Computed values

crystal & space group & system & theory & result \\
\hline
Hf3O(11-23) surface & R-3c, No. 167 & - & r2SCAN+rVV10 & specific surface energy 2.24 J/m^2 \\
F6ScTl & R-3, No. 148 & - & r2SCAN+rVV10 & electron DOS mass 0.87 mₑ; hole density-of-states effective mass 16.04 mₑ; minimum CB to CB+1 separation ΔE_min around the CBM 3.03 eV; smallest principal value of the conduction-band effective mass tensor 0.85 mₑ; electron effective mass in the heaviest direction 0.94 mₑ; magnitude of the exchange splitting of the conduction band edge 0.00 eV \\
Ca2MgSr2 & I4/mmm, No. 139 & - & r2SCAN+rVV10 & G-modulus 7 GPa; Young's modulus (Y) 19 GPa \\
AgAl5Sc & P4/mmm, No. 123 & - & DFT-r2SCAN & energy cost of the most favourable interchange of two atoms of different species 0.47 eV \\
PtSe3Y4(105) surface & I4/mmm, No. 139 & - & r2SCAN+rVV10 & work function φ 3.00 eV \\
KPaO3 & Pm-3m & neutral O vacancy & DFT-r2SCAN & change in total supercell magnetisation on introducing a vacancy 0.00 Bohr magnetons \\
Au5Sn2(001) surface & C2/c, No. 15 & slab: large & the study of adsorption in BEEF-vdW (on RPBE's structures) & BEEF-vdW error estimate for E_ads(O) 0.32 eV; BEEF-vdW uncertainty in the adsorption energy of OH 0.11 eV; Bayesian error estimate (BEEF-vdW) for the difference in oxygen and OH adsorption energies 0.28 eV \\
SiTe3Y & P21/m, No. 11 & - & r2SCAN+rVV10 & mean atomic volume 31.2 Å^3/atom \\
NaSe6Te2Zr4 & C2/m, No. 12 & - & DFT-r2SCAN & heat of formation -1.46 eV atom⁻¹ \\
Mg3MnNi8 & R3m & (0001) surface & DFT-r2SCAN & specific surface energy 1.85 J/m^2 \\
Bi15CrO48Y16 & P1, No. 1 & - & DFT-HSE06 & calculated band gap 3.94 eV \\
C48Cr47Si & P-62m, No. 189 & - & DFT-PBEsol & mean atomic volume 8.1 Å^3/atom \\
Ag2S2SeSn & Cmc21, No. 36 & - & DFT-r2SCAN & crystal density 5.16 g/cc; energy relative to competing phases 13 meV atom⁻¹; cohesive energy of the solid 3.20 eV atom⁻¹ \\
K2Te2Zn & Ibam, No. 72 & - & r2SCAN+rVV10 & crystal density 3.81 g/cc; energy relative to competing phases -51 meV atom⁻¹; cohesive energy of the solid 2.74 eV atom⁻¹ \\
Fe7Ni3 & P4/mmm, No. 123 & - & DFT-r2SCAN & weighted surface energy of the Wulff shape 2.48 J/m^2; percentage of total facet area from the dominant form in the equilibrium morphology 35 %; flatness of the Wulff construction 1; Wulff shape elongation 1.036; sphericity of the equilibrium crystal shape 0.96; 5 nm particle formation energy 0.184 eV atom⁻¹ \\
NaW2O6 & Fm-3m & - & DFT-r2SCAN & heat of formation -2.33 eV atom⁻¹ \\